With DD-PBE0 on HSE06 geometries, we obtain for C on O's site next to Mg on Ga's site in beta-Ga2O3 in C2/m (charge +2, spin 1/2, on the O site with 3 Ga at a mean 1.91 Å and the Ga site with 6 O at a mean 2.00 Å, about C1 symmetry, nucleus: O with 1 C at 1.37 Å and 2 Ga at 1.94 to 2.19 Å, 1.37 Å from the atom with the most spin) an isotropic hyperfine parameter a for ¹⁷O of -8.68 MHz, a ¹⁷O anisotropic hfi parameter (A∥ − a)/2 of -15.1 MHz, a ¹⁷O CQ of -6.89 MHz and a net spin within the atom's Voronoi cell of 0.082 electrons. Calculations on the ligand transfer F* + SiHCl(CH3)2 → Cl* + SiHF(CH3)2, which hands Cl to a top Zr atom (originally bonded to 6 F) on ZrF₄ (amorphous) (surface area of 1.39 nm² per cell) with transition-state theory on ωB97M-V//r2SCAN+rVV10 (remark: r2SCAN+rVV10 missed its lab check on barriers; one site of one small amorphous model) yield a log10 of the reaction rate per free site (s⁻¹) from the gas at 1 Torr and 150 °C of -1.1, a log10 of the reaction rate per free site (s⁻¹) from the gas at 1 Torr and 250 °C of -0.8, a log10 of the reaction rate per free site (s⁻¹) from the gas at 1 Torr and 350 °C of -0.6, a log10 k (k in s⁻¹) at 150 °C, starting from the adsorbed state of 2.9, a log10 k (k in s⁻¹) at 250 °C, starting from the adsorbed state of 4.7 and a log10 k (k in s⁻¹) at 350 °C, starting from the adsorbed state of 5.9. With r2SCAN meta-GGA, we obtain for an O atom (bonded to 2 Ga and 1 Zn at 1.82 to 2.06 Å) in gallium zinc oxide (amorphous, 5 Ga per 1 Zn) (melt-quench model no. 3, without defects) (remark: such values missed their lab check; a learned potential made the glass) an oxygen-17 quadrupolar coupling C_Q of 5.51 MHz and a quadrupole asymmetry parameter η of 0.41. With optB88-vdW//rev-vdW-DF2, we obtain for the decomposition of AlCl* to Al* and Cl* on the (110) surface of RhAl, Al/Rh-terminated and precovered with 8.9 O per nm² (in-plane cell area 1.01 nm²) (remark: the same calculation in rev-vdW-DF2 missed its lab check on clean surfaces' barriers; the surface itself rearranges; the layer rearranges into a higher form than its reference, and a lower one may exist; the saddle has no imaginary mode on a rigid slab; may include a further rebuilding of the surface) an activation energy from the adsorbed reactant of 1.50 eV. With LC-ωPBE-D3(BJ)/SMD//B3LYP-D4, we obtain for NH₃-assisted hydrolysis of the Si–O bond in Si(OSiH₃)(CH₃)₂-OSiH₃ (a low-k organosilicate cluster model) in aqueous solution (microsolvated by 3 extra waters, 1 mol/L etchant, associative route) (remark: this method missed its lab check; the change with temperature is unreliable) a log10 k (Eyring, per bond, k in s⁻¹, 80 °C, 1 M etchant) of -2.1. Calculations on C2H4 adsorbed on chlorinated monoclinic HfO2(-111), with 2.3 terminal Cl and 6.9 bridging Cl per nm² (coverage 0.76 per nm², intact) with rev-vdW-DF2//r2SCAN+rVV10 (remark: not checked against measurements) yield an E_slab+ads − E_slab − E_ads,free of -0.23 eV. With rev-vdW-DF2, we obtain for Si₂H₆ adsorbed on a PtSi(011) slab (axes b < a < c), Si-terminated and precovered with 5.1 F per nm² (in-plane cell area 1.58 nm²) (remark: this method missed its lab check on clean surfaces; it may split as it lands) a chemisorption or physisorption energy (negative if bound) of -0.41 eV and a weakening of adsorption relative to the clean surface (positive if weaker) of -0.06 eV. With r2SCAN ΔSCF, we obtain for a Zn atom (neighbours O at 1.92, 1.94, 2.00 and 2.07 Å; nearest metal Zn at 2.95 Å) in amorphous In-Zn oxide (In:Zn = 2:1) (defect-free, quenched sample 3) (remark: not checked against measurements; a learned potential made the glass) a ΔEB(Zn 2p) with respect to the pristine-film Zn average of 0.14 eV. With LAK on r2SCAN geometries, we obtain for an O atom (bonded to 1 In and 3 Zn; 2.78 Å from the defect) at an O vacancy (charge +2; the missing O was bonded to 1 In and 3 Zn; nearest metals Zn at 1.8 Å, Zn at 2.0 Å, Zn at 2.2 Å, In at 2.4 Å and Ga at 3.5 Å) in amorphous In-Ga-Zn-O (In:Ga:Zn = 1:1:4) (remark: such values missed their lab check; a learned potential made the glass) an oxygen-17 quadrupolar coupling C_Q of 3.45 MHz. With G0W0 from r2SCAN + r2SCAN+rVV10 relaxation energies, we obtain for the Nb_Pb defect in rock-salt PbSe in Fm-3m (remark: spin-orbit coupling matters here, and is left out; less sure for a partly filled d or f shell; a doubtful quasiparticle; not converged with the cell's size; not checked against measurements) a (2+/3+) thermodynamic transition level above the valence band edge of 0.71 eV. Calculations on PtAl₂ in Fm-3m (fluorite structure, uniaxial compression along [100], other stress components relaxed) with r2SCAN meta-GGA (remark: past the first instability in r2SCAN) yield a d_min(Al–Al) at peak stress (neighbor pairs of the unstrained lattice) of 2.06 angstrom, a d_max(Al–Al) at peak stress over the neighbour pairs of the undeformed lattice of 3.31 angstrom, a shortest Pt–Al bond length at peak stress among bonds present in the unstrained crystal of 2.56 angstrom and a longest Pt-Al distance at maximum stress among pairs that are neighbours in the undeformed lattice of 2.56 angstrom. Calculations on the gas-phase dissociative ionization e⁻ + SbH(iPr)2 → SbH(iPr)⁺ (rearranged) + iPr + 2 e⁻ with PBE0-D3(BJ)//ωB97X-D3(BJ) (remark: not checked against measurements) yield a reaction threshold energy from thermochemistry at 0 K of 9.66 eV. Calculations on the reaction NiCp(NO)* → Ni(Cp)* + NO* on Ni-terminated δ-Ni2Si(100) (axes b < a < c) precovered with 13.4 Si per nm² (in-plane cell area 1.05 nm²) with RPBE//rev-vdW-DF2 (remark: it binds differently on the clean surface) yield a change in apparent activation energy relative to the clean surface, both measured from the gas phase of 0.26 eV. Calculations on initially bare cubic TaN(100) with 1.3 N per nm² removed and 2 O put in place of each (surface area of 0.77 nm² per cell) with r2SCAN+rVV10 (remark: a rebuilt layer, which a real surface needn't reach; from a provisional projection; r2SCAN+rVV10's magnetism here may be an artefact; the starting surface has a lower form) yield a mean O-Ta ICOHP for added oxygen bonded to 2 Ta of -7.12 eV and a mean ICOBI per O–Ta bond, added O with 2 Ta neighbors of 0.91. With HISS + one-dimensional multiphonon theory with HSE06 coupling, we obtain for the Ag_Zn defect in zinc-blende ZnS (μ_tot(q = 0) = 1 μB, μ_tot(q = -1) = 0 μB) (remark: from an extrapolated curve; other routes probably dominate; such values missed their lab check badly, and real capture can be far faster) a direct nonradiative multiphonon hole capture cross section at T = 300 K, initial charge state -1 of 1.6e-15 cm². Calculations on the vapor-phase conversion of Mo(CH₂CHCHCH₂)₂ into Mo(CH₂CHCHCH₂)₂(SiH₃)₂ via Si₂H₆ oxidative addition with ωB97X-D3(BJ) (remark: a species has a lower, rearranged form; the bond is only partly broken in the product) yield a net atomic charge of Mo in the product from Hirshfeld population analysis of 0.34 e. Calculations on an O atom (bonded to 2 In and 2 Zn at 2.00 to 2.35 Å) in amorphous In-Ga-Zn-O (In:Ga:Zn = 5:1:6) (melt-quench model no. 5, without defects) with r2SCAN meta-GGA (remark: such values missed their lab check; a learned potential made the glass) yield an oxygen-17 quadrupolar coupling C_Q of 3.74 MHz and a quadrupole asymmetry parameter η of 0.24. Calculations on fluorine on the nitrogen sublattice at a threading edge dislocation with b = 1/3⟨11-20⟩ in GaN in P6₃mc (Burgers vector 1/3⟨11-20⟩, line along [0001], glide plane (1-100), core structure: 5/7 ring, one defect per 10.4 Å of line) with HSE06 on r2SCAN geometries (remark: not checked against measurements) yield a most stable charge state at the dislocation core with the Fermi level 51% of the way up the gap of 0.00 e, an equilibrium charge state q in the bulk for EF = E_VBM + 51% of Eg of 2 e and a +2/0 charge-state transition energy in the bulk crystal, away from the dislocation, referenced to the bulk valence band edge of 2.68 eV. Calculations on an O atom (bonded to 1 In and 2 Ga at 1.84 to 2.15 Å) in amorphous In-Ga-Zn-O (In:Ga:Zn = 1:2:1) (melt-quench model no. 6, without defects) with HSE06 on r2SCAN geometries (remark: such values missed their lab check; a learned potential made the glass) yield an oxygen-17 quadrupolar coupling C_Q of 4.36 MHz. With harmonic transition-state theory on rev-vdW-DF2, we obtain for the reaction Ru(C₆H₆)(chd)* → Ru(cyclo[CCHCHCHCHCH])(chd)* + H* on Ru(10-15) precovered with 5.9 CO per nm² (1.69 nm² cell, chd: 1,3-cyclohexadiene) (remark: this method missed its lab check on clean surfaces' barriers; any barrier to entering the layer is left out; may be too fast, as any rise to the separated fragments isn't counted) a log10 of the reactive sticking probability at 300 °C, assuming no blocking by the layer of 0.0. Calculations on a Si atom (bonded to 1 O at 1.64 Å, 2 Si at 2.33 to 2.35 Å and 1 Ge at 2.39 Å; bonded to the added O; 1.0 Å into the Si0.75Ge0.25 from the interface) at a Si dangling bond (backed by two Si and one Ge, a model of the Pb1 centre) with added OH (charge 0; 0.2 Å into the amorphous SiO2 from the interface) in a stack of film of SiO₂ on (001) Si₀.₇₅Ge₀.₂₅ fully strained to Si with HSE06 ΔSCF (remark: atoms' shifts narrowly missed their lab check; one small model of the interface; the alloy is an ordered stand-in; the frozen core made Si's shifts 12% too large in test molecules) yield a Si 2p XPS peak shift towards higher binding energy from the mean peak position inside defect-free Si₀.₇₅Ge₀.₂₅ of 0.65 eV. Calculations on an O atom (bonded to 1 In and 2 Ga; 2.94 Å from the defect) at an O vacancy holding one H (charge -1; as H on metal; the missing O was bonded to 1 In and 2 Ga; nearest metals Ga at 1.6 Å, In at 1.7 Å, Ga at 2.2 Å, Ga at 3.3 Å and In at 3.4 Å) in indium gallium oxide (amorphous, 1 In per 5 Ga) with HSE06 on r2SCAN geometries (remark: such values missed their lab check; a learned potential made the glass; metals trap two of the electrons, and in HSE06 such forms are almost never as stable as charge +1; includes a lasting rearrangement of the glass) yield an oxygen-17 quadrupolar coupling C_Q of 4.87 MHz. With r2SCAN-D4//ωB97X-D3(BJ), we obtain for the gas-phase dissociative electron attachment e⁻ + IrCp(NCMe) → Ir(NCMe)⁻ (rearranged) + Cp (NCMe: acetonitrile) (remark: not checked against measurements; a ground state's spin is unsure) a reaction threshold energy from thermochemistry at 0 K of 3.41 eV. With DFT (PBEsol), we obtain for the band of the O-H stretch of OH bonded to Hf and Si (one mode per cell) at the reacting site after the step O-H* + Hf(NEt2)4 → O-Hf(NEt2)3* + HNEt2 on SiO₂(101) (α-cristobalite, 4.9 single silanols/nm²) (in-plane cell area of 1.6 nm²) (remark: not checked against measurements; the product may have lower forms; rough, from few k-points) an IR intensity per cell summed over both in-plane directions of 130 km/mol. With ωB97M-V//r2SCAN+rVV10, we obtain for the reaction Zn* + 2 F* + 2 Htfac(g) → Zn vacancy + Zn(tfac)2(g) + 2 HF(g) (tfac = trifluoroacetylacetonate) at a top Zn atom (originally bonded to 5 F) on (110) facet of ZnF₂ (surface area of 1.65 nm² per cell) (remark: r2SCAN+rVV10 missed its lab check on which materials etch) an overall reaction energy per atom removed of 2.62 eV. With ωB97M-V/SMD//B3LYP-D4, we obtain for the first intermediate in the aqueous cleavage of the Si-O bond of Si(OH)3-OH by H3PO4 (4 further explicit waters, etchant at 1 mol/L, associative path; at this point: adduct) a WBI of the Si–O bond to the leaving group of 0.73, a net atomic charge of the silicon centre from intrinsic atomic orbitals of 1.89 e and an IAO-derived partial atomic charge on the O being displaced of -0.92 e. With r2SCAN meta-GGA, we obtain for a Zn atom (with a share of the trapped electrons; neighbours O at 1.92, 2.01 and 2.01 Å; nearest metal In at 2.52 Å; 1.91 Å from the defect) at an O vacancy with one H 3.5 Å away (charge -1; as H on metal; the missing O was bonded to 1 In and 3 Zn; the metals nearest to the vacant site are In at 1.6 Å, Zn at 1.9 Å, Zn at 2.6 Å, Zn at 2.6 Å and Zn at 3.0 Å) in indium zinc oxide (amorphous, 1 In per 5 Zn) (remark: such values missed their lab check; a learned potential made the glass; metals trap two of the electrons, and in HSE06 such forms are almost never as stable as charge +1; includes a lasting rearrangement of the glass; the sign means little, as η is near 1) a C_Q(⁶⁷Zn) of -12.9 MHz and a quadrupole asymmetry parameter η of 1. With r2SCAN meta-GGA, we obtain for the nearest metal to an H on metal at an O vacancy holding two H (charge 0) in reduced-density amorphous InGaZnO₄ (ρ = 5.24 g cm⁻³) (remark: such values missed their lab check; a learned potential made the glass; most sites include a lasting rearrangement of the glass) a mean abs(C_Q) of ⁶⁷Zn for 6 sites with Zn as that atom of 24.6 MHz, a minimum magnitude of the ⁶⁷Zn quadrupolar coupling constant C_Q over 6 sites where that atom is Zn of 15.3 MHz, a largest absolute ⁶⁷Zn quadrupole coupling constant C_Q among 6 sites occupied by Zn of 34.1 MHz and a site-to-site variation in the absolute ⁶⁷Zn quadrupole coupling constant C_Q (1σ, 6 zinc sites) of 7.8 MHz. Calculations on a wurtzite Al₀.₆₇Sc₀.₃₃N(0001) film sandwiched between Ti-terminated TiN(111) electrodes under short-circuit conditions (8 cation planes thick, ordered alloy with zigzag chains of the rarer cation, rock-salt TiN strained to fit the film, single domain, with Mg in place of all the outermost cations at its top interface, polarized away from the top interface, at the interface that the polarization points toward) with r2SCAN+rVV10 (remark: not checked against measurements; the electrode is strained by up to 5.6%) yield a d(outermost film cations–first electrode plane) of 2.60 angstrom, a first-layer buckling of the electrode of 0.23 angstrom, a Bader charge per unit area of the electrode half nearer the interface of -0.02 e/nm², an average Bader charge of the film's outermost N atoms of -2.24 e and a maximum vertical offset Δz of the film's N from its outermost cations (positive toward the electrode) of -0.49 angstrom. Calculations on the Y_Ca defect in fluorite CaF₂ (net spin moment: 1 μB for charge 0, 0 μB for charge -1, metastable defect configuration for charge -1) with r2SCAN meta-GGA (remark: one charge is never the lowest (negative U); one charge would lose its carrier to a band; such barriers missed their lab check, and real ones can be far lower) yield a classical electron capture barrier at charge 0 from the configuration coordinate diagram of 0.48 eV. Calculations on an N atom (bonded to 1 Al at 1.89 Å and 3 Ga at 1.93 to 1.98 Å; 3.9 Å from the defect's centre; 1.4 Å into the Al0.25Ga0.75N from the interface at the metal face (0001) of Al0.25Ga0.75N) at interstitial H (charge -1; 2.6 Å into the Al0.25Ga0.75N from the interface at the metal face (0001) of Al0.25Ga0.75N) in a stack of Si₃N₄/Al₀.₂₅Ga₀.₇₅N stack with interfaces on the polar Al₀.₂₅Ga₀.₇₅N faces with r2SCAN ΔSCF on HSE06 geometries (remark: atoms' shifts narrowly missed their lab check; one small model of the interface) yield a N 1s XPS peak shift towards higher binding energy from the mean peak position inside defect-free Al₀.₂₅Ga₀.₇₅N of -0.49 eV. With r2SCAN+rVV10, we obtain for the reaction Sr-O + H2 → Sr-H + H-O of one molecule with one Sr-O bond in amorphous SrTiO3 (at one 2.48 Å bond picked as typical, with the attacked Sr bonded to 6 O, and the leaving O to 1 Ti and 3 Sr at angles of 99°, 110° and 149° to the bond) (remark: a learned potential made the glass) a theoretical zone-centre energy gap of the cell prior to the molecule's arrival of 3.28 eV and a theoretical Eg(Γ) of the cell in the reactant complex of 3.27 eV.